Si: the Si(001) surface with 1 P and 1 H added, structure d8a363 / PBEsol / energy from the start 0.19 eV